DFT results

[r2SCAN] YMo₂Al₄ in I4/mmm: EFG V_zz (Y) = 1.75 ×10²¹ V/m², EFG asymmetry parameter η at the Y site = 0.00, EFG V_zz (Mo) = -11.1 ×10²¹ V/m², EFG asymmetry parameter η at the Mo site = 0.00, absolute value of the nuclear quadrupole coupling constant of molybdenum = 5.92 MHz, highest nuclear quadrupole resonance frequency of molybdenum = 1.77 MHz